First-principles data

Formula & Space group & Case & Functional & Result \\
\hline
Tl$_{2}$ICl & Amm2 & under biaxial strain of -1% in the (001) plane & rVV10 & E(ε) − E(0) 1.043 meV/atom; mean in-plane stress (negative in compression) -0.471 GPa \\
tetragonal scheelite bismuth vanadate & - & under uniaxial strain of +1% in the [001] direction & DFT-r2SCAN & E(ε) − E(0) 0.488 meV/atom; uniaxial tensile stress (negative in compression) 1.227 GPa \\
Li2O & P42/mnm & -0.75% uniaxial strain along [100] & rigid-ion Morse (force field) & E(ε) − E(0) 0.047 meV/atom; uniaxial tensile stress (negative in compression) -0.215 GPa \\
PtLaSbO$_{6}$ & P312 & biaxially strained by +1.6% in the (0001) plane, cell otherwise fixed & DFT-r2SCAN & E(ε) − E(0) 8.571 meV/atom; mean in-plane stress (negative in compression) 5.945 GPa \\
K2TeBr4I2 & I4/m & -3% biaxial strain in the (001) plane & DFT-r2SCAN & E(ε) − E(0) 3.774 meV/atom; mean in-plane stress (negative in compression) -0.605 GPa \\
indium vanadate-III & - & under biaxial strain of +1.5% in the (100) plane & DFT-PBEsol & E(ε) − E(0) 2.098 meV/atom; mean in-plane stress (negative in compression) 1.632 GPa \\
LaInF6 & Fm-3m & -1% biaxial strain in the (001) plane & PET-MAD-S 1.6 (machine-learned potential) & E(ε) − E(0) 2.865 meV/atom; mean in-plane stress (negative in compression) -2.154 GPa \\
Si$_{2}$SnGe & Cc & under uniaxial strain of -2% in the [001] direction & SevenNet-0 (machine-learned potential) & E(ε) − E(0) 2.213 meV/atom; uniaxial tensile stress (negative in compression) -1.467 GPa \\